Calculated properties

PBEsol run on In2Ga3P5 (space group I-4m2) finished: energy of formation = -0.31 eV/atom
r2SCAN run on triclinic CuAg3Cd2Ge2Se4Te4 (space group P1, #1) finished: energy of formation = -0.29 eV/atom
PET-OMat-S (machine-learned potential) run on monoclinic Al10As3P5Sb2 (space group Pm, #6) finished: energy of formation = -0.23 eV/atom
HSE06 run on orthorhombic Na2LiSc6Nb3N12 (space group Fmm2, #42) finished: energy of formation = -1.45 eV/atom
mBEEF run on rhombohedral Cs2K2CdAs2 (space group R-3m, #166) finished: energy of formation = -0.53 eV/atom
PBEsol run on monoclinic NaLiMnBr2Cl2 (space group Pm, #6) finished: energy of formation = -1.42 eV/atom
PBEsol run on tetragonal SmAuBi2 (space group P4/nmm, #129) finished: energy of formation = -0.60 eV/atom
PET-OMat-S (machine-learned potential) run on tetragonal V7Cr (space group I4/mmm, #139) finished: energy of formation = -0.01 eV/atom